{"formula": "tetragonal ZrNbSr2O6", "sg": "P4/mmm", "xc": "MACE-MPA-0 (machine-learned potential)", "isotropic shear modulus μ (Hill approximation) [GPa]": 77.58, "VRH-averaged elastic modulus E [GPa]": 200.1, "Poisson's ratio (Voigt–Reuss–Hill average)": 0.290, "longitudinal wave velocity of the polycrystalline aggregate [km s⁻¹]": 7.015, "transverse wave speed c_T in a polycrystalline solid [km s⁻¹]": 3.816, "Debye temperature from elastic constants [K]": 523.5}
{"formula": "tetragonal barium titanate", "case": "-3.6% biaxial strain in the (001) plane, other dimensions held", "xc": "HSE03", "calculated band gap [eV]": 3.1, "experimental value": "unstrained BaTiO3 (perovskite, P4mm): band gap = 3.3 eV (approximate)"}
{"formula": "CdMg3SeTe3", "sg": "Pmm2", "xc": "PBEsol", "min. optical phonon freq. at Γ (imag. as negative) [cm-1]": 40.43}
{"formula": "beta-divanadium hydride", "sg": "C2/m", "case": "+3% biaxial strain in the (001) plane, other dimensions held", "xc": "AM05", "electronic density of states near the Fermi level (within about 0.2 eV) [states/eV per atom]": 0.766, "avg. Fermi velocity v_F [10⁵ m/s]": 3.179}